Task: estimate the PBEsol on HSE06 geometries result for Fe on the Si site in 4H-carborundum [P63mc] (4H polytype, charge -1, spin 5/2, on the hexagonal site of Si, about C3v symmetry, nucleus: C with 3 Si at 1.84 to 1.85 Å and 1 Fe at 2.01 Å, 2.01 Å from the atom with the most spin, mean of 3 alike).
Answer: ¹³C Fermi contact term a 1.44 MHz, ¹³C anisotropic hyperfine parameter b (A∥ = a + 2b) 2.84 MHz and ∫(ρ↑ − ρ↓) dV over the atom's Voronoi cell 0.182 electrons

Q: What does HSE06 give for the C self-interstitial complexed with the C self-interstitial in carbon (C) [Fd-3m] (charge +1, spin 1/2, about C2h symmetry, nucleus: C with 4 C at 1.48 to 1.55 Å, 2.43 Å from the atom with the most spin, mean of 4 alike)?
A: The ¹³C Fermi contact term a is 6.78 MHz, the ¹³C anisotropic hyperfine parameter b (A∥ = a + 2b) is 1.55 MHz, the ∫(ρ↑ − ρ↓) dV over the atom's Voronoi cell is 0.009 electrons, the s-projected spin magnetization within the atom's PAW sphere is 0.001 electrons and the net p-electron spin within the atom's projector augmented-wave sphere is 0.006 electrons.